DFT results

With HSE06, we obtain for the complex formed by chlorine at the oxygen position and a missing oxygen atom (Cl(O)–V(O)) in rhombohedral LaAlO3 [R-3c] (in the lowest form on its migration path) (remark: rough, as the host's stress is far from linear; the pair may not be bound; a rival form or path lies close; not checked against measurements) a minimum principal component of the elastic dipole tensor, charge state +3, Fermi level at the valence band maximum (positive for expansion) of 16.8 eV, an intermediate principal value of the elastic dipole tensor (positive = expansive) for charge state +3, Fermi level at the VBM of 18.5 eV and a P1 in the +3 charge state for EF = Ev (elastic dipole principal values ordered P1 ≥ P2 ≥ P3, positive for dilatation of the crystal) of 26.9 eV.
With r²SCAN, we obtain for the complex formed by nitrogen at the oxygen position and sulfur at the oxygen position (N(O)–S(O)) in low quartz (SiO2) (in its lowest form at each charge) (remark: the supercell may bias an open shell's anisotropy; not checked against measurements) an algebraically smallest eigenvalue of Pij, the elastic dipole tensor, in the 0 charge state (positive if the crystal expands) of 2.0 eV, a P2 (q = 0), elastic dipole tensor eigenvalue with P1 ≤ P2 ≤ P3 (positive for expansion) of 3.6 eV and an elastic dipole tensor, max. principal value (q = 0, > 0 for expansion) of 8.6 eV.
With DD-r2SCAN, we obtain for the complex formed by carbon at the oxygen position and yttrium at the zirconium position (C(O)–Y(Zr)) in monoclinic ZrO2 (in its lowest form at each charge) (remark: not checked against measurements) a minimum principal component of the elastic dipole tensor, charge state +3, Fermi level at the valence band maximum (positive for expansion) of 10.5 eV, an intermediate principal value of the elastic dipole tensor (positive = expansive) for charge state +3, Fermi level at the VBM of 16.3 eV and a P1 in the +3 charge state for EF = Ev (elastic dipole principal values ordered P1 ≥ P2 ≥ P3, positive for dilatation of the crystal) of 23.0 eV.
With HSE06, we obtain for F on O's site next to Mg on Al's site in θ-Al2O3 [C2/m] (in its lowest form at each charge) (remark: the supercell may bias an open shell's anisotropy; not checked against measurements) a minimum principal component of the elastic dipole tensor, charge state +1, Fermi level at the valence band maximum (positive for expansion) of 4.9 eV, an intermediate principal value of the elastic dipole tensor (positive = expansive) for charge state +1, Fermi level at the VBM of 10.8 eV and a P1 in the +1 charge state for EF = Ev (elastic dipole principal values ordered P1 ≥ P2 ≥ P3, positive for dilatation of the crystal) of 11.2 eV.
Calculations on In on Ge's site next to interstitial Li in diamond-cubic Ge [Fd-3m] (in its lowest form at each charge) with DD-r2SCAN yield an algebraically smallest eigenvalue of Pij, the elastic dipole tensor, in the 0 charge state (positive if the crystal expands) of 7.5 eV, a P2 (q = 0), elastic dipole tensor eigenvalue with P1 ≤ P2 ≤ P3 (positive for expansion) of 7.5 eV and an elastic dipole tensor, max. principal value (q = 0, > 0 for expansion) of 9.6 eV.
With r²SCAN, we obtain for Zn on Si's site next to interstitial F in diamond cubic Si [Fd-3m] (in its lowest form at each charge) an algebraically smallest eigenvalue of Pij, the elastic dipole tensor, in the 0 charge state (positive if the crystal expands) of 1.3 eV, a P2 (q = 0), elastic dipole tensor eigenvalue with P1 ≤ P2 ≤ P3 (positive for expansion) of 9.2 eV and an elastic dipole tensor, max. principal value (q = 0, > 0 for expansion) of 16.1 eV.
With DD-r2SCAN, we obtain for the complex formed by lutetium at the hafnium position and tungsten at the hafnium position (Lu(Hf)–W(Hf)) in monoclinic HfO2 (in its lowest form at each charge) (remark: not checked against measurements) a minimum principal component of the elastic dipole tensor, charge state +1, Fermi level at the valence band maximum (positive for expansion) of -4.0 eV, an intermediate principal value of the elastic dipole tensor (positive = expansive) for charge state +1, Fermi level at the VBM of -1.4 eV and a P1 in the +1 charge state for EF = Ev (elastic dipole principal values ordered P1 ≥ P2 ≥ P3, positive for dilatation of the crystal) of 1.2 eV.
Calculations on the complex formed by aluminum at the silicon position and aluminum at the silicon position (Al(Si)–Al(Si)) in 3C-SiC (in its lowest form at each charge) with r²SCAN (remark: not checked against measurements) yield a minimum principal component of the elastic dipole tensor, charge state -1, Fermi level at the valence band maximum (positive for expansion) of 3.9 eV, an intermediate principal value of the elastic dipole tensor (positive = expansive) for charge state -1, Fermi level at the VBM of 13.3 eV and a P1 in the -1 charge state for EF = Ev (elastic dipole principal values ordered P1 ≥ P2 ≥ P3, positive for dilatation of the crystal) of 13.7 eV.